Calculated properties

| formula | space group | functional | calculated band gap by G0W0, before the exciton [eV] |
|---|---|---|---|
| Ca2NbO4Cl | Pbcm, no. 57 | G0W0@r²SCAN, before the exciton | 6.85 |
| La2ZnO4 | Cmce, no. 64 | G0W0@r²SCAN, before the exciton | 4.07 |
| calcite-type InBO3 | R-3c | G0W0@r²SCAN, before the exciton | 5.66 |
| MgAl2GeN4 | I-42m, no. 121 | G0W0@r²SCAN, before the exciton | 5.41 |
| 1:2 ordered perovskite Ba3MgTa2O9 | - | G0W0@r²SCAN, before the exciton | 5.43 |
| Y2Si3O3N4 | P-421m | G0W0@r²SCAN, before the exciton | 4.83 |
| KCl | - | G0W0@r²SCAN, before the exciton | 8.51 |
| SnGeO4 | I41md, no. 109 | G0W0@r²SCAN, before the exciton | 3.53 |
| Ba(C2H2O4)(C2O4)·2H2O | C2/c | G0W0@r²SCAN, before the exciton | 7.15 |
| half-Heusler YPdBi | - | G0W0@r²SCAN, before the exciton | 0.18 |
| Cs2Ag2ZrTe4 | C222, no. 21 | G0W0@r²SCAN, before the exciton | 2.39 |
| CsSc(SeO3)2 | P63 | G0W0@r²SCAN, before the exciton | 7.15 |